Simulation summary

At the DFT (r2SCAN) level, Al2BaMgZn (Imm2) shows a Ba 5p PDOS per atom integrated over occupied states of 6.0, a centroid of the occupied Ba 5p PDOS (E_F = 0) of -13.39 eV, a Zn 3d PDOS per atom integrated over occupied states of 10, a centroid of the occupied Zn 3d PDOS (E_F = 0) of -7.26 eV, an Al 3p PDOS per atom integrated over occupied states of 3.0 and a centroid of the occupied Al 3p PDOS (E_F = 0) of -2.07 eV. At the DFT (r2SCAN) level, AgMnSe2 (P-3m1) shows an on-site magnetic moment m_Ag of -0.04 μ_B, an on-site magnetic moment m_Mn of 4.07 μ_B and an on-site magnetic moment m_Se of -0.11 μ_B. At the r2SCAN+U level, CrF6Ti (P-1) shows a magnetic moment of 0.00 Bohr magnetons per atom. At the r2SCAN+U+rVV10 level, Cl8Cu2RbZr (P-1) shows a magnetic moment of 0.00 Bohr magnetons per atom. According to DFT (r2SCAN), Pd5Ge3 (C2/c) has a mean Bader atomic volume of palladium of 16.3 Å3 and a mean Bader atomic volume of germanium of 14.0 Å3. At the DFT (r2SCAN) level, Al2Cu2HfNi2V (P-4m2) shows a magnetic moment of 0.00 Bohr magnetons per atom. According to r2SCAN+U, Mg5O6V (C2/m) has a Neel temperature of 5.7 K, a magnetic ordering temperature in the mean-field approximation of 11 K and a paramagnetic Curie–Weiss temperature of -21 K. According to DFT (r2SCAN), Ga2MgMn (P4/mmm) has a reflectivity for light of wavelength 450 nm of 60 %, a reflectivity for light of wavelength 550 nm of 62 %, a reflectivity for light of wavelength 633 nm of 65 % and a reflectivity for light of wavelength 650 nm of 65 %. According to DFT (r2SCAN), MgZn11Zr (C2/m) has an unscreened Drude plasma energy of 4.87 eV, a minimum Drude plasma frequency over polarization directions of 4.43 eV, an energy of the lowest plasmon mode of 12.92 eV, a solar absorptance of an opaque sample of 37 %, a T_vis of a 10 nm film of 11 % and a width of the hyperbolic region of 0.00 eV. According to DFT (r2SCAN), Co3Mg2Sn (P63/mmc) has an on-site magnetic moment m_Mg of -0.07 μ_B and an on-site magnetic moment m_Co of 1.72 μ_B. According to DFT (r2SCAN), CoGaLaN (P4/nmm) has a worst-axis resistivity scaling figure of merit ρ_0 × λ of 44.4 ×10⁻¹⁶ Ω m². According to DFT (r2SCAN), IrW (P4/mmm) has an unscreened Drude plasma energy of 7.35 eV, a minimum Drude plasma frequency over polarization directions of 6.76 eV, an energy of the lowest plasmon mode of 9.22 eV, a solar absorptance of an opaque sample of 38 %, a T_vis of a 10 nm film of 15 % and a width of the hyperbolic region of 0.00 eV. According to DFT (r2SCAN), Pt2Y3Zn9 (Immm) has an Im ε_inter at ħω = 3 eV of 9.1 and an Im ε_inter at ħω = 5 eV of 8.0. At the DFT (r2SCAN) level, C2Fe2Sr (I4/mmm) shows a logarithmic volume derivative of the magnetic moment of 3.29 and a bulk modulus under hydrostatic loading of 102 GPa. At the DFT (r2SCAN) level, F5NSr4 (Immm) shows a calculated min. direct gap of 2.04 eV. According to hybrid DFT (HSE06), CsTaTeO6 (P312) has a calculated VBM–CBM gap of 3.85 eV. At the DFT (r2SCAN) level, Sr2BiGaO6 (I4/m) shows a volumetric mass density of 7.02 g/cm^3. According to r2SCAN+U, EuO7Si2V (C2) has a worst-axis resistivity scaling figure of merit ρ_0 × λ of 494 ×10⁻¹⁶ Ω m² and a degree of spin polarization of the current of 100 %. According to r2SCAN + SOC, CrF6Ir (R-3) has a m_L(Cr) with spins along the c direction of -0.004 μ_B, a m_L(Ir) with spins along the c direction of 0.007 μ_B, a Cr orbital magnetic moment (spin quantization axis along a) of -0.004 μ_B and an Ir orbital magnetic moment (spin quantization axis along a) of 0.002 μ_B. At the r2SCAN+U shifted to the HSE06 gap level, CrTi2F9 (C2) shows a refractive index for 589 nm light polarised parallel to the b-axis of 1.55, a n (λ = 589 nm, E at 42° to c) of 1.55 and a RI at 589 nm (vibration direction 42° from a) of 1.60. At the DFT (r2SCAN) level, As2O7SrZn (P21/c) shows a mean Bader atomic volume of strontium of 17.1 Å3, a mean Bader atomic volume of zinc of 10.2 Å3, a mean Bader atomic volume of arsenic of 7.5 Å3 and a mean Bader atomic volume of oxygen of 15.5 Å3. According to r2SCAN shifted to the HSE06 gap + SOC, B12H12Tl2 (Fm-3) has a zero-frequency electronic refractive index of 1.88, an electronic part of the relative permittivity (ε_el) of 3.54, a refractive index at 589 nm of 1.93, an Abbe value of 27, a threshold energy for direct absorption of 1 per micrometer of 5.06 eV and a calculated onset–gap separation (E_onset − E_gap) of 0.41 eV. At the DFT (r2SCAN) level, high-temperature cubic Ni3Sn shows an unscreened Drude plasma energy of 5.98 eV, an energy of the lowest plasmon mode of 14.15 eV, a plasmonic quality factor −ε_1/ε_2 at 633 nm of 0.31, a solar absorptance of an opaque sample of 40 %, a T_vis of a 10 nm film of 38 % and an average imaginary part of the interband relative permittivity (800–2500 nm) of 19. According to r2SCAN+rVV10, GeLaSeY (R3m) has an average imaginary part of the interband relative permittivity (800–2500 nm) of 14.